| formula | space group | case | method | remark | result |
|---|---|---|---|---|---|
| sapphire (Al2O3) | - | Au_i, overall spin moment 1 μB when the defect charge is 0, 0 μB when it is -1 | HISS | one charge is never the lowest (negative U); this method missed its lab check | charge-state transition level (0/-) referenced to the VBM 6.16 eV; charge-state transition level (0/-) under the CBM 3.29 eV |
| H_ad on free-standing ML SnO | - | - | dielectric-dependent range-separated hybrid r2SCAN | such values missed their lab check | charge-state transition level (+/-) referenced to the VBM 2.90 eV; charge-state transition level (+/-) under the CBM 2.72 eV; Fermi-level position of the +1/-1 charge-state transition, with the vacuum level as zero -4.15 eV |
| 3C-CSi | #216 | Re_Si | r2SCAN with HSE06 band edges | spin-orbit coupling matters here, and is left out; less sure for a partly filled d or f shell | charge-state transition level (2+/+) referenced to the VBM 0.48 eV; charge-state transition level (2+/+) under the CBM 1.75 eV; charge-state transition level (+/0) referenced to the VBM 2.22 eV; charge-state transition level (+/0) under the CBM 0.01 eV |
| alpha-quartz O2Si | #154 | Hf_Si–Vac_O pair, overall spin moment 1 μB when the defect charge is +1, 0 μB when it is 0 | HISS | one charge is never the lowest (negative U); this method missed its lab check | charge-state transition level (+/0) referenced to the VBM 3.23 eV; charge-state transition level (+/0) under the CBM 5.75 eV |
| substitutional Hf on the W site with an adjacent H adatom in freestanding single-layer 2H-WSe2 | - | - | dielectric-dependent range-separated hybrid r2SCAN | depends on the cell's size; the same atoms are lower as another defect; a charge is only barely stable; such values missed their lab check | charge-state transition level (+/0) referenced to the VBM 0.08 eV; charge-state transition level (+/0) under the CBM 2.50 eV; Fermi-level position of the +1/0 charge-state transition, with the vacuum level as zero -5.69 eV |
| Si | - | Fe_Si, overall spin moment 4 μB when the defect charge is 0, 5 μB when it is -1 | r2SCAN | the spin is unsure; this method missed its lab check | charge-state transition level (0/-) referenced to the VBM 0.35 eV; charge-state transition level (0/-) under the CBM 0.42 eV |
| zinc blende BP | #216 | H_P | G0W0 from r2SCAN + r2SCAN relaxation energies | a charge may not be stable; not converged with the cell's size; not checked against measurements | charge-state transition level (2+/+) referenced to the VBM 0.10 eV |
| an adatom of O on free-standing monolayer GeS (puckered) | - | - | rev-vdW-DF2 | the same atoms are lower as another defect; one charge is never the lowest in HSE06 (negative U); such values missed their lab check | charge-state transition level (0/-) referenced to the VBM 1.62 eV; charge-state transition level (0/-) under the CBM 0.04 eV; Fermi-level position of the 0/-1 charge-state transition, with the vacuum level as zero -3.54 eV |
| ordered Hf0.5Zr0.5O2 | #4 | Ce_Zr, alloy with an ordered atomic arrangement | HSE06 | less sure for a partly filled d or f shell; the host's gap may be too narrow; not checked against measurements | charge-state transition level (0/-) referenced to the VBM 3.47 eV; charge-state transition level (0/-) under the CBM 2.28 eV |
| Al2MgO4 spinel | #227 | Cr_Mg | r2SCAN with HSE06 band edges | less sure for a partly filled d or f shell; a charge may not be stable; an unsure finite-size correction; the carriers may be the host's own; the host's gap may be too narrow; this method missed its lab check | charge-state transition level (4+/3+) referenced to the VBM 0.22 eV; charge-state transition level (4+/3+) under the CBM 6.97 eV |
| baddeleyite-type HfO2 | - | Be_Hf, total magnetic moment 0 μB for q = 0 and 1 μB for q = -1, metastable configuration at q = 0 | r2SCAN | it has rearranged away from the named sites; the same atoms are lower as another defect; one charge is never the lowest (negative U); this method missed its lab check | charge-state transition level (0/-) referenced to the VBM 0.10 eV; charge-state transition level (0/-) under the CBM 4.48 eV |
| rhombohedral Sb2Te3 | - | C_Te, Wyckoff position 6c, coordinated by 3 Sb at an average distance of 3.00 Å | r2SCAN+rVV10 with HSE06 band edges + a hydrogenic model with r2SCAN's band mass | an unsure finite-size correction; spin-orbit coupling matters here, and is left out; this method missed its lab check | charge-state transition level (0/-) referenced to the VBM 0.00 eV; charge-state transition level (0/-) under the CBM 0.43 eV; charge-state transition level (-/2-) referenced to the VBM 0.00 eV; charge-state transition level (-/2-) under the CBM 0.43 eV |
| AlN | - | Ag_i | G0W0 from r2SCAN + r2SCAN relaxation energies | a lower state may be missing; less sure for a partly filled d or f shell; an unsure finite-size correction; the host's gap may be too narrow; not converged with the cell's size; not checked against measurements | charge-state transition level (2+/+) referenced to the VBM 0.39 eV |
| zinc blende Ge0.5Si0.5 | #216 | Cr_Si | DD-RSH-CAM | may be too deep; less sure for a partly filled d or f shell; this method missed its lab check | charge-state transition level (0/-) referenced to the VBM 0.61 eV; charge-state transition level (0/-) under the CBM 0.40 eV |
| beta-N4Si3 | - | P_Si, overall spin moment 0 μB when the defect charge is -1, 1 μB when it is -2 | HISS | it has rearranged away from the named sites; one charge is never the lowest (negative U); this method missed its lab check | charge-state transition level (-/2-) referenced to the VBM 5.85 eV; charge-state transition level (-/2-) under the CBM 0.77 eV |
| bixbyite Dy2O3 | - | B on Dy's site, on the 8a site with 6 O neighbours at a mean 2.28 Å | DD-RSH-CAM | the carriers may be the host's own; a charge may not be stable; the host's gap may be too wide; 4f levels left out | charge-state transition level (4+/3+) referenced to the VBM 1.63 eV; charge-state transition level (4+/3+) under the CBM 5.11 eV |
| molybdenite (MoS2) | #194 | Mg_Mo | DD-RSH-CAM | the carriers may be the host's own | charge-state transition level (-/2-) referenced to the VBM 0.88 eV; charge-state transition level (-/2-) under the CBM 0.59 eV |
| Ag adatom defect in free-standing monolayer h-BN | - | - | rev-vdW-DF2 | such values missed their lab check | charge-state transition level (+/0) referenced to the VBM 0.12 eV; Fermi-level position of the +1/0 charge-state transition, with the vacuum level as zero -5.85 eV; charge-state transition level (0/-) referenced to the VBM 3.62 eV; Fermi-level position of the 0/-1 charge-state transition, with the vacuum level as zero -2.35 eV |
| CN4Si2 | #41 | As_i | DD-RSH-CAM | a lower state may be missing; this method missed its lab check | charge-state transition level (0/-) referenced to the VBM 4.01 eV; charge-state transition level (0/-) under the CBM 3.46 eV |
| 2H-MoSe2 | - | As_Mo | DD-RSH-CAM | this method missed its lab check | charge-state transition level (0/-) referenced to the VBM 0.60 eV; charge-state transition level (0/-) under the CBM 0.78 eV |
| GaInO4Zn | #10 | W_In–Vac_In pair, cation-ordered cell, minimum-energy defect configuration for every charge state | DD-r2SCAN | not checked against measurements | charge-state transition level (+/0) referenced to the VBM 1.51 eV; dε(+1/0)/dP, referenced to the VBM -13 meV/GPa; pressure coefficient of the depth of the (+1/0) charge transition level below the conduction band edge 36 meV/GPa |
| α-quartz GeO2 | P3121 | Al on Ge's site, in its lowest form at each charge | HSE06 | not checked against measurements | charge-state transition level (0/-) referenced to the VBM 1.46 eV; dε(0/-1)/dP, referenced to the VBM 3 meV/GPa; pressure coefficient of the depth of the (0/-1) charge transition level below the conduction band edge 53 meV/GPa |
| sinoite (N2OSi2) | - | Ni_i | G0W0 from r2SCAN + r2SCAN relaxation energies | a lower state may be missing; less sure for a partly filled d or f shell; the host's gap may be too narrow; not converged with the cell's size; not checked against measurements | charge-state transition level (+/0) referenced to the VBM 4.78 eV |
| rutile O2Ti | #136 | vanadium incorporated on the titanium sublattice | G0W0 from r2SCAN + r2SCAN relaxation energies | less sure for a partly filled d or f shell; the host's gap is unsure; not converged with the cell's size; not checked against measurements | charge-state transition level (+/0) referenced to the VBM 1.68 eV |
| monoclinic O2Zr | - | Co_i | HSE06 | a lower state may be missing; less sure for a partly filled d or f shell; the host's gap may be too narrow; this method missed its lab check | charge-state transition level (0/-) referenced to the VBM 4.96 eV; charge-state transition level (0/-) under the CBM 0.30 eV |
| Zn_Sn in free-standing monolayer 1T-SnSe2 | - | - | r2SCAN+rVV10 | one charge is never the lowest in HSE06 (negative U); such values missed their lab check | charge-state transition level (0/-) referenced to the VBM 1.10 eV; charge-state transition level (0/-) under the CBM 0.01 eV; Fermi-level position of the 0/-1 charge-state transition, with the vacuum level as zero -5.24 eV; charge-state transition level (-/2-) referenced to the VBM 1.30 eV; charge-state transition level (-/2-) under the CBM -0.20 eV; Fermi-level position of the -1/-2 charge-state transition, with the vacuum level as zero -5.03 eV |
| cubic Y2O3 | Ia-3 | F on O's site | HSE06 | a lower state may be missing; a charge may not be stable; the carriers may be the host's own; the host's gap may be too narrow; this method missed its lab check | charge-state transition level (0/-) referenced to the VBM 5.64 eV; charge-state transition level (0/-) under the CBM 0.01 eV |
| Sn_Se in free-standing monolayer 1T-PtSe2 | - | - | r2SCAN+rVV10 | an unsure charge correction; such values missed their lab check | charge-state transition level (2+/+) referenced to the VBM -0.57 eV; charge-state transition level (2+/+) under the CBM 2.14 eV; Fermi-level position of the +2/+1 charge-state transition, with the vacuum level as zero -6.52 eV; charge-state transition level (-/2-) referenced to the VBM 1.93 eV; charge-state transition level (-/2-) under the CBM -0.36 eV; Fermi-level position of the -1/-2 charge-state transition, with the vacuum level as zero -4.02 eV |
| substitutional defect Sb_Ga in an unsupported GaTe sheet one monolayer thick | - | - | r2SCAN+rVV10 | such values missed their lab check | charge-state transition level (0/-) referenced to the VBM 1.74 eV; charge-state transition level (0/-) under the CBM 0.11 eV; Fermi-level position of the 0/-1 charge-state transition, with the vacuum level as zero -3.80 eV; charge-state transition level (-/2-) referenced to the VBM 2.29 eV; charge-state transition level (-/2-) under the CBM -0.44 eV; Fermi-level position of the -1/-2 charge-state transition, with the vacuum level as zero -3.25 eV |
| In on Sn's site in free-standing monolayer SnS (puckered) | - | - | r2SCAN+rVV10 | such values missed their lab check | charge-state transition level (+/-) referenced to the VBM 0.77 eV; charge-state transition level (+/-) under the CBM 1.10 eV; Fermi-level position of the +1/-1 charge-state transition, with the vacuum level as zero -4.18 eV |
| CH3 substituting for S in freestanding monolayer 2H-WS2 | - | - | r2SCAN+rVV10 with spin–orbit coupling | the same atoms are lower as another defect; such values missed their lab check | charge-state transition level (+/0) referenced to the VBM 0.82 eV; charge-state transition level (+/0) under the CBM 0.89 eV; Fermi-level position of the +1/0 charge-state transition, with the vacuum level as zero -4.90 eV; charge-state transition level (0/-) referenced to the VBM 1.67 eV; charge-state transition level (0/-) under the CBM 0.04 eV; Fermi-level position of the 0/-1 charge-state transition, with the vacuum level as zero -4.05 eV |
| B-O5Ta2 | - | Bi_Ta | G0W0 from r2SCAN + r2SCAN relaxation energies | spin-orbit coupling matters here, and is left out; the host's gap is unsure; the carriers probably lie mostly on the host's atoms; not converged with the cell's size; not checked against measurements | charge-state transition level (0/2-) referenced to the VBM 2.24 eV |